Calculated properties

formula	symmetry	case	functional	remark	result
tetragonal Cl2 Fr4 O1	I4/mmm, no. 139	F replacing O, on 1 of 5 sublattice sites	DFT (r2SCAN)	doubtful: the moment doesn't fit the electron count, so bands are partly filled on this k-mesh	net spin magnetic moment per cell 0.748 μ_B; maximum site-projected spin moment 0.007 μ_B
hexagonal lanthanum indate	P63/mmc, no. 194	Sr replacing La, on 1 of 6 sublattice sites	AM05	-	net spin magnetic moment per cell 0.986 μ_B; maximum site-projected spin moment 0.081 μ_B
Y2ScInN4	C2/m	neutral Y vacancy (site 1 of 2), 32-atom cell	DFT (r2SCAN)	-	net spin magnetic moment per cell 2.986 μ_B; maximum site-projected spin moment 0.397 μ_B
monoclinic In1 O6 Sb1 Sr2	C2/m, no. 12	N replacing O (3-fold site), on 1 of 18 sublattice sites	DFT (r2SCAN)	-	net spin magnetic moment per cell 1 μ_B; maximum site-projected spin moment 0.715 μ_B
Mn2CoAl	F-43m	W substituting for Co, 25% W	DFT-PBEsol	doubtful: the moment doesn't fit the electron count, so bands are partly filled on this k-mesh	net spin magnetic moment per cell 5.235 μ_B; maximum site-projected spin moment 2.213 μ_B
magnetite (iron(II,III) oxide)	-	P replacing O, P doping level: 12.5%	DFT (r2SCAN)	doubtful: the cells may be in different spin or electronic states, so their differences needn't come from the stated change	net spin magnetic moment per cell 17 μ_B
Mg2HfSnO6	R3	neutral Hf vacancy, 40-atom cell	DFT-PBEsol	-	net spin magnetic moment per cell 4 μ_B; maximum site-projected spin moment 0.585 μ_B
Li2O	Fm-3m	Si substituting for O, 1 in 16	PBEsol+SOC	-	net spin magnetic moment per cell 1.997 μ_B; maximum site-projected spin moment 0.483 μ_B; largest absolute orbital contribution to an atom's magnetic moment 0.049 μ_B
monoclinic lithium barium phosphate	-	N replacing O (site 2 of 4), on 1 of 24 sublattice sites	DFT-PBEsol	-	net spin magnetic moment per cell 1 μ_B; maximum site-projected spin moment 0.495 μ_B
monoclinic Cu2 Li2 O6 Te1	C2/m, no. 12	neutral interstitial Xe atom, 33-atom simulation cell	DFT (r2SCAN)	-	net spin magnetic moment per cell 0.000 μ_B; maximum site-projected spin moment 0.643 μ_B
YAlO3	Pnma	Fe substituting for Al, 1 in 8	DFT (r2SCAN)	doubtful: two programs disagree under PBEsol	net spin magnetic moment per cell 5 μ_B; maximum site-projected spin moment 4.030 μ_B
cubic As1 Cs2 F6 Rb1	Fm-3m, no. 225	Pb replacing As, on 1 of 4 sublattice sites	DFT-PBEsol	doubtful: the moment doesn't fit the electron count, so bands are partly filled on this k-mesh	net spin magnetic moment per cell 0.750 μ_B; maximum site-projected spin moment 0.162 μ_B